Fe-for-Ga substitution near the interface of a-SiO2 capping a-InGaZnO4 (model 2), 4.1 Å into the amorphous InGaZnO4 from interface 1 by TASK (remark: one site in one model; one charge is only metastable; the glass itself may hold the carrier; includes a wider rearrangement of the stack; an unsure charge correction) -> (+2/+1) charge transition level above the a-InGaZnO4 VBM -0.30 eV